Calculated properties

At the r2SCAN+rVV10 level, a surface O atom (bonded to 3 Zr, and to B of the adsorbate; 0.8 Å below the adsorbate-free surface's top heavy atom) beside reacted B2H6 (rearranged) on hydroxylated (-111) face of monoclinic-phase ZrO2 bearing 4.5 bridging OH groups per square nanometer (coverage 0.75 per nm²) (remark: other products may be lower) shows a distance from O to its nearest bonded Zr neighbour of 2.30 Å, a maximum bond distance r_max(O–Zr) of 2.35 Å and a surface–adsorbate O–B bond length of 1.46 Å.